MS-B86bl predicts that SrPb3Ga4O10 [P1] has a computed bandgap energy of 1.64 eV.

r²SCAN gives ErCsS2 [R-3m] (-2.4% equibiaxial strain in (0001)) a lowest optical-branch frequency at the BZ center (negative for an imaginary mode) of 57.65 cm⁻¹.